Q: What does MACE-MPA-0 (machine-learned potential) give for MgZn₂O₃ (space group Cmc2₁, #36) (ordered Cmc21 structure with 44% unlike-atom pairs)?
A: The E_rel (reference: Cmc21 ordering, 33% unlike pairs) is -2.154 meV atom⁻¹.